DFT results

Pd3Ge2 (Cmcm) / DFT (r2SCAN) / ωp: 5.31 eV / rms electron group velocity at EF: 7.68 ×10⁵ m/s / λ × ρ0: 13.9 ×10⁻¹⁶ Ω m² / smallest principal plasma frequency: 4.46 eV / Drude plasma energy (maximum over directions): 6.70 eV / ρλ product along the best axis: 9.03 ×10⁻¹⁶ Ω m²
VI2Br (Amm2) / r2SCAN+U+rVV10 / atomic volume: 33.9 Å^3/atom
ZnTiSb(PO4)3 (R3c) / DFT (r2SCAN) / electric field gradient Vzz at P: -2.73 ×10²¹ V/m² / (Vxx − Vyy)/Vzz at the P site: 0.68
NdPdBi (F-43m) / r2SCAN+rVV10 / minimum neodymium–palladium bond distance d_min: 2.94 Å / minimum palladium–bismuth bond distance d_min: 2.94 Å
Li3Rh2Zn (Fddd) / DFT (r2SCAN) / resistivity × MFP, worst axis: 39.2 ×10⁻¹⁶ Ω m²
orthorhombic perovskite NaMnF3 / hybrid DFT (HSE06) / largest sphere-integrated Mn moment magnitude: 4.26 Bohr magnetons
La2Pd6Al (R-3m) / DFT (r2SCAN) / E_f: -0.89 eV atom⁻¹
Cu2PS4 (I-42m) / DFT (r2SCAN) / ωp: 1.98 eV / rms electron group velocity at EF: 2.06 ×10⁵ m/s / λ × ρ0: 28.2 ×10⁻¹⁶ Ω m² / smallest principal plasma frequency: 1.72 eV / Drude plasma energy (maximum over directions): 2.09 eV / ρλ product along the best axis: 25.8 ×10⁻¹⁶ Ω m²